First-principles data

We ran PBEsol on rock-salt SrS [Fm-3m] and found that its Poisson's ratio (Hill average) is 0.233, its longitudinal speed of sound in a polycrystal is 5.160 km/s, its transverse speed of sound in a polycrystal is 3.046 km/s and its elastic Debye temperature is 336.7 K.
When Cr3AlN [Pm-3m] is calculated with LDA, the Poisson's ratio (Hill average) is 0.304, the longitudinal speed of sound in a polycrystal is 8.484 km/s, the transverse speed of sound in a polycrystal is 4.501 km/s and the elastic Debye temperature is 683.1 K.
When Cs2NaAlF6 [Fm-3m] is calculated with LDA, the Poisson's ratio (Hill average) is 0.308, the longitudinal speed of sound in a polycrystal is 4.236 km/s, the transverse speed of sound in a polycrystal is 2.229 km/s and the elastic Debye temperature is 302.9 K.
We ran BLYP on BaTaO3 [Pm-3m] and found that its Poisson's ratio (Hill average) is 0.276, its longitudinal speed of sound in a polycrystal is 5.803 km/s, its transverse speed of sound in a polycrystal is 3.227 km/s and its elastic Debye temperature is 438.8 K.